Calculated properties

Task: estimate the HSE03 result for KTi₂TaO₆ (P4mm) (at 5 gigapascals) (remark: not the ground state).
Answer: highest spin magnetic moment among all atomic sites 1.220 μ_B

Task: estimate the r2SCAN+D3(BJ) result for GeSSe (P3m1).
Answer: me* 0.35 m₀

Task: estimate the MACE-MPA-0 (machine-learned potential) result for CaPbHf₂O₆ (P4/mmm).
Answer: elastic constant C44 62.56 GPa, polycrystalline Poisson's ratio ν (Hill average) 0.289, aggregate compressional wave velocity VP 5.831 km/s, vt (polycrystal) 3.177 km/s and Debye temperature from elastic wave velocities 437.1 K

Q: What does DFT (PBEsol) give for copper indium telluride (R3m) (under biaxial strain of -1.6% in the (0001) plane)?
A: The εzz (z normal to the (0001) plane) is 1.098 %.